Calculated properties

hybrid DFT (HSE06) run on BeZnSeTe in R3m finished: volume = 23 Å3/atom
DFT (r2SCAN) run on Al₆NiIr₃Co₂ in Pm, with the lattice vectors of Co₂Cu₃NiAl₆ finished: average DOS within approximately ±0.4 eV of the Fermi level = 0.259 states/eV per atom, spin polarization P close to the Fermi level = 24.83 %, largest local magnetic moment (spin contribution) = 0.852 Bohr magnetons